Within HSE06, Al6 Ca5 O24 V4 (space group I4₁22) (remark: without LO-TO splitting) is found to have an ω_max(Γ) of 981 cm⁻¹. Within r2SCAN, Ag1 O3 Ta1 (space group R3̄c) (remark: without LO-TO splitting) is found to have an ω_max(Γ) of 927 cm⁻¹. Tl2WO4 (space group P-1) was studied in r²SCAN+U (remark: without LO-TO splitting), where its ω_max(Γ) equals 825 cm⁻¹. Within r2SCAN, La2 O6 W1 (space group P2₁2₁2₁) (remark: without LO-TO splitting) is found to have an ω_max(Γ) of 841 cm⁻¹. Cu16 O24 Pb1 Sr7 (space group Pmmm) was studied in r²SCAN+U (remark: without LO-TO splitting), where its ω_max(Γ) equals 647 cm⁻¹. Within r2SCAN, Al2 O5 Zr1 (space group Cmcm) (remark: without LO-TO splitting) is found to have an ω_max(Γ) of 858 cm⁻¹. Ba5 O9 Sr2 (space group I4/mmm) was studied in r2SCAN (remark: without LO-TO splitting), where its ω_max(Γ) equals 892 cm⁻¹. Within HSE06, Ca7 Li1 O12 V4 (space group P3m1) (remark: without LO-TO splitting) is found to have an ω_max(Γ) of 545 cm⁻¹. O9 Pb3 Ti1 Zr2 (space group P3m1) was studied in r2SCAN (remark: without LO-TO splitting), where its ω_max(Γ) equals 794 cm⁻¹. Within HSE06, N2 Si1 Zn1 (space group Pmc2₁) (remark: without LO-TO splitting) is found to have an ω_max(Γ) of 941 cm⁻¹. Within r2SCAN, Al1 Bi1 O3 (space group Pcca) (remark: without LO-TO splitting) is found to have an ω_max(Γ) of 823 cm⁻¹. Within r2SCAN, Lu2MgHfO6 (space group P21/c) (remark: without LO-TO splitting) is found to have an ω_max(Γ) of 704 cm⁻¹. As1 La1 O4 (space group I4₁/a) was studied in r2SCAN (remark: without LO-TO splitting), where its ω_max(Γ) equals 830 cm⁻¹. Within r2SCAN, Hf1 Mg1 Nd2 O6 (space group P2₁/c) (remark: without LO-TO splitting) is found to have an ω_max(Γ) of 693 cm⁻¹. Within r2SCAN, Hf5 Mg2 O12 (space group P1) (remark: without LO-TO splitting) is found to have an ω_max(Γ) of 733 cm⁻¹. Within HSE06, Ca1 O5 Zr2 (space group Cmcm) (remark: without LO-TO splitting) is found to have an ω_max(Γ) of 727 cm⁻¹. Within r2SCAN, Li4Sc3Zr7Ir8Cu3Sn6Sb4 (space group Cm) (remark: without LO-TO splitting) is found to have an ω_max(Γ) of 400 cm⁻¹. Within r²SCAN+U, Mg1 Ni1 O6 Sc1 Ta1 (space group R3) (remark: without LO-TO splitting) is found to have an ω_max(Γ) of 786 cm⁻¹. Hf1 O6 Ta1 Y1 (space group Pna2₁) was studied in HSE06 (remark: without LO-TO splitting), where its ω_max(Γ) equals 849 cm⁻¹. Within r²SCAN+rVV10, ordered Ga₀.₈Al₀.₂N (space group P4̄m2) (remark: without LO-TO splitting) is found to have an ω_max(Γ) of 825 cm⁻¹. Within r2SCAN, Al1 Ga1 O3 (space group Pna2₁) (remark: without LO-TO splitting) is found to have an ω_max(Γ) of 858 cm⁻¹. Ba3BeO4 (space group R-3c) was studied in r2SCAN (remark: without LO-TO splitting), where its ω_max(Γ) equals 895 cm⁻¹. Hf1 Lu1 O6 Ta1 (space group P2₁/c) was studied in HSE06 (remark: without LO-TO splitting), where its ω_max(Γ) equals 837 cm⁻¹. Within HSE06, Zn10Ti19O48 (space group C2) (remark: without LO-TO splitting) is found to have an ω_max(Γ) of 841 cm⁻¹.